[PBEsol] PtAl2 (platinum dialuminide), film with its surfaces parallel to the (110) planes, ~8 Å thick, outermost Al replaced by In: mean nearest-neighbour distance = 2.532 Å, thickness between the outermost atoms = 6.991 Å, distance from a substituent to the closest unsubstituted atom of the slab = 2.646 Å